Q: What does OrbMol (a learned potential, on PBE0 structures) give for GaF insertion into H3Si-I?
A: The prereactive complex binding energy is 18.24 kJ mol⁻¹, the activation barrier for insertion is 109.03 kJ mol⁻¹ and the energy of reaction is -44.98 kJ mol⁻¹.

Task: estimate the ωB97M-V (Psi4, def2-TZVPD) result for the formation of Cl2HSi–SiHCl–NH2 from SiHCl and Cl2HSi–NH2 by insertion.
Answer: prereactive complex binding energy 74.30 kJ mol⁻¹, activation barrier for insertion -17.57 kJ mol⁻¹ and energy of reaction -166.86 kJ mol⁻¹